Calculations on a Si atom (bonded to 4 O at 1.53 to 1.69 Å; 1.5 Å from the defect's centre; 8.0 Å into the amorphous SiO2 from the other interface) at an O dangling bond (backed by one Si) (charge -1; 7.5 Å into the amorphous SiO2 from the interface) in a stack of model 4 of the SiO2/Si(001) interface with HSE06 ΔSCF (remark: atoms' shifts narrowly missed their lab check; one small model of the interface; the frozen core made Si's shifts 12% too large in test molecules; includes this model's interface dipole) yield a core-level Si 2p binding-energy shift (relative to the mean line inside the Si without the defect) of 0.90 eV.